With SCAN, we obtain for cesium cadmium iron fluoride (Cs₄CdFeF₈) in Cmmm a largest spin moment on one atom of 3.698 μB.
Calculations on a (0 0 1) slab of vanadium niobium oxide (VNbO₄) in C2/m (12.5 Å thick film) with DFT-HSE06 yield a largest spin moment on one atom of 1.607 μB.
Calculations on the Sr-Mn-Sn compound SrMnSn in P4/nmm with optPBE-vdW yield a largest spin moment on one atom of 3.754 μB.
Calculations on the point defect P_O (6-fold site) in orthorhombic La₂CoO₄ (site fraction 1/16) with HSE03 yield a largest spin moment on one atom of 2.606 μB.